PBEsol on r2SCAN geometries predicts that Si replacing Mo at the peak of the γ-surface path for a 1/2[1$\bar{1}$1] displacement on (110) in Mo (molybdenum) (Im$\bar{3}$m) (remark: not checked against measurements) has a segregation energy at the site closest to the fault plane (negative = bound) of -0.597 eV.

r2SCAN gives Nb on Ru's site at the antiphase boundary on (110) in RuAl (Pm-3m) (with a shift of 1/2[1-11], after sliding sideways from the ideal structure) (remark: not checked against measurements; the reference site may not be converged) a segregation energy at the site closest to the fault plane (negative = bound) of -0.073 eV.

PBEsol on r2SCAN geometries predicts that hydrogen interstitial at an intrinsic-type stacking fault with (111) fault plane in AlP (aluminum phosphide) (F$\bar{4}$3m) (net charge +1 e) (remark: not checked against measurements; the reference site may not be converged) has a minimum segregation energy over sites in the planar fault, for the side of the polar fault on which the defect has the lower energy, negative if bound to the fault of -0.072 eV and a dopant segregation energy at the most favorable site near the fault, taken from the side of the polar fault with the lower dopant energy, negative values meaning segregation is favored of -0.089 eV.

r2SCAN+rVV10 on rescaled rev-vdW-DF2 geometries predicts that Ni substituting for one Pd atom at a depth of 2.3 Å in Pd(111) (remark: the same calculation in rev-vdW-DF2 missed its lab check on pure metals; magnetic, but relaxed without spin; reference state: magnetic, but relaxed without spin) has a segregation energy ΔE$_{seg}$ referenced to a like site 4.5 Å beneath the surface (negative values favour this site) of -0.03 eV.